First-principles data

compound; space group; system; method; remark; ΔE_f [eV]
trigonal Ca3Cu2Mn2Sb4; P-3m1, trigonal; neutral Sb vacancy (3-fold site), 33-atom cell, from the pure elements; MACE-MPA-0 (machine-learned potential); -; 3.20
tetragonal Nb5Pt4Cu; P4/mmm, tetragonal; neutral Cu vacancy, 40-atom cell, from the pure elements; PET-OMAD-S (machine-learned potential); -; 1.88
orthorhombic ordered Mg2.5Zn0.5Ag; Pbam, orthorhombic; neutral Zn vacancy, 32-atom cell, from the pure elements; HSE06; doubtful: it includes the strain energy of another functional's geometry; 0.24
Ru7IrSi8; Fmmm; neutral Ru vacancy (site 2 of 3), 32-atom cell, from the pure elements; PET-OMat-S (machine-learned potential); -; 1.96
cubic Ca6GeO8; Fm-3m, cubic; neutral Ge antisite on the Ca site, 30-atom cell, from the pure elements; r²SCAN; -; 4.96
Co7Ge2Si2; P-6m2; neutral Co-on-Si antisite, 33-atom cell, from the pure elements; PBEsol; -; 2.15
tetragonal SrRhGa6; P4/mmm, tetragonal; neutral Ga vacancy (5-fold site), 32-atom cell, from the pure elements; r²SCAN; -; 1.31
monoclinic Pb2CdSnSe4; P2/m, monoclinic; neutral Sn antisite on the Cd site, 32-atom cell, from the pure elements; MS1; doubtful: it includes the strain energy of another functional's geometry; 0.14